crystal, theory, remark, result
"amorphous germanium-arsenic-selenium (16 at.% Ge, 11 at.% As and 73 at.% Se)", r2SCAN+rVV10, a learned potential made the glass, electronic dielectric constant 6.92; static dielectric constant 9.21
amorphous Hf71Zr11Lu10Al8 oxide, r2SCAN+rVV10, a learned potential made the glass; this method failed its lab check; its conductivities tend to be low, Allen-Feldman thermal conductivity (600 K) 0.963 W/(m K)